DFT results

VIr/O-terminated diamond (110) interface; r2SCAN with HSE06 band edges (remark: this method failed its lab check); Φ<sub>Bn</sub>: 3.16 eV; Φ<sub>Bp</sub>: 2.14 eV
orthorhombic PdSi (011)/orthorhombic BaSiO<sub>3</sub> (001) Schottky contact; r2SCAN+rVV10 with HSE06 band edges (remark: this method failed a lab check: a barrier's change between two metals on one substrate); Φ<sub>Bn</sub>: 1.61 eV; Φ<sub>Bp</sub>: 4.84 eV